- amorphous InGaZnO_x (In/Ga/Zn molar ratio 10/1/1), In atom (with a share of the trapped electrons; neighbours O at 2.07, 2.08 and 2.20 Å; nearest metal Zn at 3.06 Å; 2.7 Å from the defect) at interstitial H (charge -1; as a hydroxyl; nearest metals In at 2.6 Å, In at 2.6 Å, In at 2.6 Å, In at 2.7 Å and In at 3.4 Å): LAK ΔSCF on r2SCAN geometries (remark: not checked against measurements; a learned potential made the glass; it may ionize in a larger cell; metals trap two of the electrons, and in HSE06 such forms are almost never as stable as charge +1; without the cell's charged background, about 0.2 eV higher per unit of positive charge) In 3d XPS binding energy shift vs. the mean over In atoms in the defect-free film -0.83 eV
- ZnO (P63mc) with Sb on 2.78% of the Zn sites (1.2×10²¹ cm⁻³), periodic array of neutral dopants, at the undoped r2SCAN lattice, site symmetry 3m, no spin-orbit coupling: TASK on r2SCAN geometries (remark: not checked against measurements; another form is close in energy, and other methods may prefer it) ΔEV on doping (host-core aligned) 0.052 eV, spectral weight PKm(k) of the valence band edge state 80 %, projection of the VBM state onto Sb 0.0 %, shift of the conduction band minimum on doping, referenced to the host atomic cores 0.318 eV, CBM spectral weight 76 %, Sb character of the CBM 7.5 %
- orthorhombic Pca2₁ Hf0.5Zr0.5O2, biaxially strained (0%) (111) film, single Hf16Zr16O64 SQS, coherent polarization reversal, O-crossing path through Pbcm (cation planes traversed): r²SCAN (remark: the same calculation in r2SCAN+rVV10 missed its lab check; real films switch at far lower fields) intrinsic coercive field from the maximum slope of the switching path, forward 16.5 MV/cm, backward intrinsic coercive field (maximum-slope estimate from the switching path) 16.6 MV/cm
- h-BN (P63/mmc), O on N's site, at the measured lattice, charge +1, atom: N with 3 B at 1.41 to 1.47 Å, 2.5 Å from the defect: r2SCAN ΔSCF (remark: such values missed their lab check) ΔEB(N 1s) relative to the perfect crystal 1.39 eV, initial-state N 1s binding-energy shift with respect to the pristine crystal 1.35 eV, screening contribution to the N 1s binding-energy shift with respect to the pristine crystal 0.04 eV
- ZnO (zinc oxide), Sc substituting for Zn, defects of charge +1, no scattering by free electrons or holes, mean over crystal directions: HSE06 (partly with r2SCAN force constants) + T-matrix and Boltzmann transport (remark: the same calculation in r2SCAN missed its lab check on dopants that give free carriers; the defect's scattering is probably a little low) kL (300 K, defect conc. 1e17 cm⁻³) 54.1 W/mK, phonon thermal conductivity at room temperature and a defect density of 1 × 10¹⁸ cm⁻³ 54.1 W/mK, lattice thermal conductivity κl (300 K, 1e19 defects/cm³) 53.3 W/mK, kph (300 K, defect conc. 1e20 cm⁻³) 47.4 W/mK, lattice thermal conductivity κL (300 K, 1e21 defects/cm³) 28.9 W/mK
- HfCp(NMe2)3 adsorbed on bare Ru(0001), molecularly adsorbed at 0.99 per nm²: r2SCAN+rVV10 (remark: this method missed its lab check) E_ads (negative for stable adsorption) -3.46 eV
- α-quartz SiO2(0001) with 9.7 geminal silanols per nm², etch step (*O)2SiF(OH) + HF(g) → (*O)2SiF2 + H2O(g) (HF replacing OH), 1.44 nm² cell: HSE06-D3(BJ)//r2SCAN+rVV10 (remark: not checked against measurements) pre-reaction adsorption energy (negative = favorable) -0.53 eV, E_rxn (non-interacting products minus non-interacting reactants) 0.12 eV, reaction energy ΔEr (free reactants to adsorbed products, desorption excluded) -0.12 eV, desorption energy of the gas-phase product 0.24 eV
- a free-standing (110) film of 8 cation layers cut from polar orthorhombic (Pca21) Hf0.5Zr0.5O2, polar axis c, Hf and Zr in alternate planes, with 2 H2O taken up on each face per 37 Å² cell: r2SCAN+rVV10 (remark: not checked against measurements; sensitive to the arrangement of H) effective coordination number CN_eff for cation plane 1, starting from the termination with the higher vacuum level 6.1, effective coordination number CN_eff for cation plane 2, starting from the termination with the higher vacuum level 6.6, effective coordination number CN_eff for cation plane 3, starting from the termination with the higher vacuum level 6.8, effective coordination number CN_eff for cation plane 4, starting from the termination with the higher vacuum level 6.7, effective coordination number CN_eff for cation plane 5, starting from the termination with the higher vacuum level 6.7, effective coordination number CN_eff for cation plane 6, starting from the termination with the higher vacuum level 6.8
- bare β-Ga2O3(010) surface, reaction HfCl4 → HfCl3* + Cl* (dissociative adsorption), surface cell area 1.37 nm²: ωB97M-V//r2SCAN+rVV10 (remark: r2SCAN+rVV10 missed its lab check on barriers) activation barrier relative to the adsorbed state 0.18 eV, apparent activation energy (TS relative to the separated reactants) -3.83 eV, barrier for the reverse reaction 0.36 eV
- aqueous cleavage of the Ge-N bond of Ge(OH)3-NHGeH3 (a cluster model of germanium oxynitride) by HF2⁻, 3 additional explicit water molecules, 1 M etchant, associative mechanism: PBE0-D3(BJ)/SMD//B3LYP-D4 (remark: this method missed its lab check) Gibbs energy of activation at 25 °C taken as the largest increase from the reactants or any preceding minimum 38.9 kJ/mol, log10(k_Eyring/s⁻¹) per bond at 25 °C with 1 mol/L etchant 6.0
- aqueous cleavage of the Si-Si bond of SiH-Si at a corner of a ten-atom cage cut from silicon and capped with H, as on a (111) face (a cluster model of silicon) by HF, 3 additional explicit water molecules, 1 M etchant, associative mechanism: LC-ωPBE-D3(BJ)/SMD//B3LYP-D4 (remark: this method missed its lab check; a structure keeps a stray imaginary mode) free energy of the adduct intermediate relative to the isolated reactants at 25 °C 89.1 kJ/mol
- the reaction AlH(CH3)2* → Al(CH3)2* + H* on Al-terminated θ-CuAl2(001): harmonic transition-state theory on rev-vdW-DF2 (remark: this method missed its lab check on barriers) log10 of the forward rate constant in s⁻¹ at 200 °C 8.0, log10 of the forward rate constant in s⁻¹ at 300 °C 8.8, log10 of the forward rate constant in s⁻¹ at 400 °C 9.4, log10 of the site-normalized backward rate constant in s⁻¹ at unit coverages, 300 °C 13.1, log10 of the fraction of gas-phase collisions with the surface that lead to reaction at 300 °C 0.0
- diffusion of the Al self-interstitial along the coincidence interface of Al3Sc(111) with Si-terminated 3C-SiC(111), surface cell ratio 4:13, misorientation 13.9°, ε1 = 4.1% and ε2 = 4.1% in SiC: GGA-PBEsol (remark: the same calculation in r2SCAN missed its lab check; an idealized interface; metastable, as the host can rebuild around the defect) migration barrier along [10-1] 0.54 eV, migration barrier along [-12-1] 0.54 eV, lowest-direction migration energy relative to bulk 0.50 eV, migration barrier in the easiest direction minus the bulk's, plus the segregation energy -0.72 eV
- wurtzite CoO(0001) with 5.7 bridging OH per nm² (a model of cobalt's native oxide), reaction C6H6N* + H2 → aniline + H* at a full inhibitor layer of aniline (bound by aniline + OH* → C6H6N* + H2O; 3.6 per nm²), 1.40 nm² cell, gas at 10 Pa: transition-state theory on optB88-vdW//r2SCAN+rVV10 (remark: r2SCAN+rVV10 missed its lab check on layers' densities and losses; includes a rearrangement of the surface; the reference surface relaxed to a lower form; the surface rearranged as it relaxed; this method nearly closes the oxide's gap) log10 of the net rate per site in s⁻¹ at 150 °C, ignoring competing reactions -3.2, log10 of the net rate per site in s⁻¹ at 250 °C, ignoring competing reactions -1.6, log10 of the net rate per site in s⁻¹ at 350 °C, ignoring competing reactions -0.9, log10 of the net rate per site in s⁻¹ at 450 °C, ignoring competing reactions -0.4
- the gas-phase ion-pair formation e⁻ + BiF2 → BiF⁺ + F⁻ + e⁻: PBE0-D3(BJ)//ωB97X-D3(BJ) (remark: not checked against measurements) reaction threshold energy from thermochemistry at 0 K 8.92 eV
- polar Pca2_1 Hf0.5Zr0.5O2(001) slab between the (110) faces of two molybdenum electrodes shorted together, 8 cation planes thick, ordered alloy, bcc Mo strained to fit the film, abrupt single-domain model, polarization counted from cubic fluorite, with 1 O added for each outermost cation at its top interface, polarized away from the top interface: RPBE on r2SCAN+rVV10 geometries (remark: not checked against measurements; includes any change in the interface's reconstruction) energy relative to the stoichiometric interface (O2 reference at 0 K, uncorrected) -3.20 eV per O added
- β-silicon nitride, Ti substituting for Si, charge -1, spin 1/2, about Cs symmetry, nucleus: Si with 4 N at 1.67 to 1.74 Å, 3.13 Å from the atom with the most spin: DD-PBE0 on HSE06 geometries (remark: the isotropic part lacks core polarization) Si-29 contact hyperfine constant -19.3 MHz, anisotropic ²⁹Si hyperfine constant b (A∥ = a + 2b) -1.30 MHz
- HfPdGe (P21/m), r2SCAN structure, axes b < a < c: GGA-PBEsol average Fermi velocity 3.00 ×10⁵ m/s
- two-atom system of uncharged P and As in free space, zero of energy at infinitely separated atoms, lowest electronic state obtained: scalar-relativistic MP2 (remark: not checked against measurements) interaction potential at an internuclear distance of 1.8 Å -3.408 eV, interaction potential at an internuclear distance of 2 Å -4.246 eV
- CdSe (cadmium selenide) (F-43m), slip by 1/2[1-10] on the (111) plane, on the shuffle plane: r²SCAN magnitude of the slip vector 4.337 Å
- Si(111), with one OH on each top Si atom, etch step (*Si)3Si(OH) + HF(g) → (*Si)3SiF + H2O(g) (HF replacing OH), surface unit cell of 1.15 nm²: HSE06-D3(BJ)//r2SCAN+rVV10 (remark: r2SCAN+rVV10 missed its lab check on barriers) activation barrier relative to the adsorbed state 0.91 eV, energy of the transition state relative to the isolated reactants 0.18 eV, reverse activation energy from the adsorbed products 0.68 eV
- AlN(0001), with NH2 on three in four of the top Al atoms and NH3 on the rest, reaction N-H* + MoO2Br2 → N-MoOBr2(OH)*, 1.00 nm² cell, gas at 10 Pa: transition-state theory on optB88-vdW//r2SCAN+rVV10 (remark: r2SCAN+rVV10 missed its lab check on sticking probabilities; a lower path may exist; a proton moves first, over the path's highest saddle; includes a surface proton's move; other bonds change too; the polar slab has an unscreened field; with estimated vibrations) log10 of the rate constant from the adsorbed state in s⁻¹ at 250 °C 13.0
- bare Ge(100), with buckled dimers (p(2×2)), Si atom (in H8NSi3; bonded to 2 H and N, and to Ge of the surface) of reacted trisilylamine (split into H8NSi3 (on Ge) and H (on Ge)), coverage 0.78 per nm²: r2SCAN ΔSCF on r2SCAN+rVV10 geometries (remark: not checked against measurements; other products may be lower) chemical shift of the silicon 2p3/2 binding energy relative to silicon bound to 3 H and N in SiH3(NSi2H6) vapour -1.53 eV, initial-state part of the Si 2p3/2 shift (relative to Si bonded to 3 H and N in gaseous SiH3(NSi2H6)) 0.83 eV, final-state (screening) part of the Si 2p3/2 shift (relative to Si bonded to 3 H and N in gaseous SiH3(NSi2H6)) -2.36 eV
- PtAl intermetallic (P213), suspended 1.2 nm diameter [110]-oriented nanowire, longitudinal transport at 300 K, one 54-atom Al27Pt27 unit per period, from projections onto atom-centered spheres: r²SCAN G_undercoordinated/G_total (ballistic) 74.0 %
- Cu (copper) (Fm-3m), substitutional Ni solute on the Cu site at a coherent (111) twin boundary: PBEsol on r2SCAN geometries (remark: not checked against measurements) segregation energy at the site closest to the fault plane (negative = bound) 0.021 eV, segregation energy at the lowest-energy site near the fault (negative = bound) -0.005 eV
- bare TiN(100) slab, reaction Mo(PhEt)2 → Mo(PhEt)* + PhEt* (Mo(PhEt)2 = bis(ethylbenzene)molybdenum) at a full inhibitor layer of acetylacetone (enol) (bound by Hacac → C5H7O2* + ½ H2; 3.4 per nm²), less one molecule per cell,, 10 Pa gas pressure, 1.78 nm² cell: transition-state theory on rev-vdW-DF2//r2SCAN+rVV10 (remark: not checked against measurements; from a constrained structure, not a true saddle; its electronic state is in doubt; the final products' energy is unknown; with estimated vibrations) log10 of the net rate per site in s⁻¹ at 150 °C, ignoring competing reactions -62.2, log10 of the net rate per site in s⁻¹ at 250 °C, ignoring competing reactions -50.6, log10 of the net rate per site in s⁻¹ at 350 °C, ignoring competing reactions -42.8
- homogeneous gas reaction MoOF4 + SiF2 → MoO(SiF3)F3 (bond insertion): collision theory for hard spheres 5 Å across (remark: not checked against measurements; no saddle was found, and the real rate may be far lower; may be far slower at low pressure; a second search found a slower path, over a saddle) log10 of an upper bound on the high-pressure-limit rate coefficient in cm³ molecule⁻¹ s⁻¹ at 100 °C -9.5, log10 of an upper bound on the high-pressure-limit rate coefficient in cm³ molecule⁻¹ s⁻¹ at 200 °C -9.4, log10 of an upper bound on the high-pressure-limit rate coefficient in cm³ molecule⁻¹ s⁻¹ at 300 °C -9.4, log10 of an upper bound on the high-pressure-limit rate coefficient in cm³ molecule⁻¹ s⁻¹ at 400 °C -9.4
- two-atom system of uncharged Sn and Hf in free space, zero of energy at infinitely separated atoms, lowest electronic state obtained: scalar-relativistic PBE0 (remark: not checked against measurements; lacks spin-orbit coupling, which matters here) interaction potential at an internuclear distance of 1.1 Å 176.9 eV, interaction potential at an internuclear distance of 1.2 Å 116.9 eV, interaction potential at an internuclear distance of 1.3 Å 77.68 eV, interaction potential at an internuclear distance of 1.4 Å 51.51 eV, interaction potential at an internuclear distance of 1.5 Å 34.12 eV, interaction potential at an internuclear distance of 1.6 Å 22.28 eV
- Mo(110) with one threefold-site O atom per two top-layer Mo atoms (2×1 periodicity), surface Mo atom (bonded to O and 10 Mo, and to 2 O of the adsorbate; 1.1 Å below the adsorbate-free surface's top heavy atom) beside reacted RuO4 (split into O3Ru (on Mo) and O (on Mo)), at a coverage of 0.89/nm²: RPBE ΔSCF on r2SCAN+rVV10 geometries (remark: its lab check passed, but had no case like this; other products may be lower) Fermi-referenced Mo 3d5/2 XPS binding energy calibrated to a single measured peak 228.38 eV, Mo 3d5/2 BE shift from the substrate signal 0.48 eV
- two-atom system of uncharged Sn and La in free space, spin-polarized (unrestricted), lowest state found: scalar-relativistic CCSD(T) (remark: unlike r2SCAN's) 2M_S at R = 0.6 Å 5
- InGaZnO4 (IGZO) (P2/m), defect pair of a Zn monovacancy and Si substituting for Ga, Ga and Zn ordered in rows, charge 0, spin 1/2, about C1 symmetry, nucleus: Zn with 4 O at 1.97 to 1.99 Å, 1.99 Å from the atom with the most spin: DD-PBE0 on HSE06 geometries (remark: this charge is never the stable one; the isotropic part lacks core polarization) isotropic hyperfine coupling constant of ⁶⁷Zn -15.6 MHz, axial hyperfine parameter b(⁶⁷Zn) (where A∥ = a + 2b) -1.10 MHz
- scandium rhodium germanide ScRhGe (P-62m), DFT-r2SCAN optimised crystal structure: LAK + Boltzmann transport with a constant mean free path (remark: the same calculation in r2SCAN missed its lab check; the mean Hall coefficient's sign depends on the scattering that is assumed; so anisotropic that a polycrystal's value can lie far from the mean) ordinary Hall coefficient R0 at 295 K in a weak field parallel to a (negative for electron-like carriers) 8.78 ×10⁻¹⁰ m³/C, low-field ordinary RH (295 K, H ∥ c) -37.0 ×10⁻¹⁰ m³/C, orientationally averaged weak-field ordinary Hall coefficient at 295 K -6.46 ×10⁻¹⁰ m³/C